First-principles data

formula & space group & case & functional & remark & result & observed \\
\hline
MoGeSi & I4mm & - & LDA & - & unit cell dimension a 3.225 Å; cell length c 7.955 Å & - \\
Sc$_{2}$GaN$_{3}$ (010) & Immm & 8.9 Å film & PBEsol & - & ionization potential 4.08 eV & - \\
CaRh2 & Fd-3m & neutral Rh vacancy, 24-atom cell & r2SCAN & - & average DOS within approximately ±0.4 eV of the Fermi level 0.825 states/eV per atom & - \\
Hf$_{5}$CN$_{4}$ & R-3m & - & PBE & - & average DOS within approximately ±0.4 eV of the Fermi level 0.277 states/eV per atom & - \\
3C-SiC & F-43m & B substituting for C, 1 in 16 & PBE & doubtful & net spin magnetic moment per cell 0.330 μB; largest local magnetic moment (spin contribution) 0.019 μB & - \\
Al$_{8}$C$_{4}$S$_{3}$O & R3m & - & r2SCAN & doubtful: it includes the strain energy of another functional's geometry & Al$_{2}$CO–Al$_{2}$CS mixing energy (R3m endmembers as reference) -3.716 meV/atom & - \\
3R-MoS$_{2}$ & - & - & non-SCC DFTB+LJ (tight binding) & - & computed smallest direct gap 2.098 eV & - \\
theta-Al$_{2}$O$_{3}$ (001) & - & 10.9 Å film & PET-OMAD-S (machine-learned potential) & - & surface energy per unit area 1.66 J/m^2 & Al2O3 (phase not stated): mean surface energy 0.905 J/m² (polycrystal) \\
Co$_{2}$NiSi$_{6}$ & P-3m1 & Mn atom occupying a Co lattice site, 25% Mn & PBE & doubtful & net spin magnetic moment per cell 1.393 μB & - \\
ordered Cd$_{0.5}$Zn$_{0.5}$Te (110) & I-42d & 11.1 Å film & HSE06@PBE & - & ionization potential 5.64 eV & - \\
Si$_{2}$CGe (100) & Pmn2$_{1}$ & 6.8 Å film & PBE & - & electron affinity 4.61 eV & - \\
Zr$_{3}$CN$_{2}$ & I4/mmm & neutral Zr vacancy (next to 4 C and 2 N), 30-atom cell, from the pure elements & PET-OMAD-S (machine-learned potential) & - & ΔE$_{f}$ 6.13 eV & - \\